DFT results

Crystal	Space group	System	Method	Remark	ΔP_min, lowest principal value of the transition-state elastic dipole tensor less the orientational average of the ground-state one (P > 0 for expansion) [eV]	Intermediate principal component of the activation elastic dipole, saddle point minus orientation-averaged ground state (positive if it expands the crystal) [eV]	Maximum eigenvalue of the elastic dipole difference P_saddle − ⟨Pgs⟩, with ⟨ ⟩ the average over orientations (positive = expansive) [eV]
wurtzite beryllium oxide	-	Sb diffusing interstitially, path: the lowest for long-range travel within one plane, charge -1	hybrid DFT (HSE06)	a rival form or path lies close; not checked against measurements	-12.3	-4.7	24.3
zinc-blende boron nitride	-	Si diffusing interstitially, path: the lowest for long-range travel, charge +2	DFT (r2SCAN)	a rival form or path lies close; not checked against measurements	-17.0	-12.1	17.4
hexagonal La2O3	P-3m1	Br migration by the interstitial mechanism, path: the lowest for long-range travel within one plane, charge -1	DFT (PBEsol)	not checked against measurements	-9.2	-0.5	11.1
carbon (C)	Fd-3m	C-vacancy-assisted migration of C-site N, path: the lowest for long-range travel, charge -1	DFT (PBEsol)	a change of spin could lower the barrier; a rival form or path lies close; the same calculation in r2SCAN missed its lab check	-18.4	-11.0	31.1
α-quartz germanium dioxide	P3121	Ar diffusing interstitially, path: the lowest for long-range travel along one line, charge 0	hybrid DFT (HSE06)	not checked against measurements	-5.6	1.3	5.5
cubic yttrium oxide	Ia-3	Fe diffusing interstitially, path: the lowest for long-range travel, charge +3	DFT (PBEsol)	the supercell may bias an open shell's anisotropy; not checked against measurements	-9.3	-0.1	2.8